Calculated properties

orthorhombic HfCa2O4 (Pbam) was studied in HISS, where its theoretical band gap equals 6.30 eV. tetragonal Ti2TaO6 (P42/mnm) was studied in HSEsol, where its largest spin moment on one atom equals 0.376 μB. a hexagonal CuKTe(11-20) slab (P63/mmc) (slab thickness = 11.0 Å) was studied in DFT (PBEsol), where its ionization energy equals 3.95 eV. Co substituting for Si (next to 3 Ge and 1 Sn) in Si2GeSn (R-3m) (1 in 16) was studied in r²SCAN+rVV10, where its density of states within about 0.4 eV of the Fermi level equals 0.151 states/eV per atom. Within DFT-LDA, triclinic Zn4Ag4Au5 (P-1) (remark: doubtful) is found to have a density of states within about 0.4 eV of the Fermi level of 0.304 states/eV per atom. a tetragonal Zn2AuMg(100) slab (I-4m2) (slab thickness = 6.1 Å) was studied in PET-MAD-S 1.6 (machine-learned potential), where its surface energy equals 1.00 J/m2. an orthorhombic AuCs3Ge4(100) slab (Pmmn) (slab thickness = 10.7 Å) was studied in DFT-LDA, where its electron affinity equals 2.53 eV. Pb replacing Bi (PbBi) in hexagonal BiZr2As (P63/mmc) (site fraction 1/8) was studied in r2SCAN meta-GGA, where its substitution energy equals 0.65 eV.